DFT results

- TiSn3S3Se5 (Pm), sheet, 2 layers: LDA (remark: doubtful) electron affinity χ 6.1 eV
- VPO5 (P4/nmm), freestanding sheet, 1 monolayer: r²SCAN+D3(BJ) electron affinity χ 6.1 eV
- Mg4SeTe3 (R3m), (11-20) surface, 4.5 Å film: PBEsol electron affinity χ 3.2 eV
- RuTiO3(100) slab (P21/m), 10.4 Å thick: r2SCAN electron affinity χ 5.4 eV